Computed values

Cl2 In2 S1 Sb4 Se7 (space group #1)
functional: HSE
remark: doubtful: it includes the strain energy of another functional's geometry
mixing energy relative to Sb2InSe4Cl and Sb2InS4Cl in the C2/m structure: 13.34 meV atom⁻¹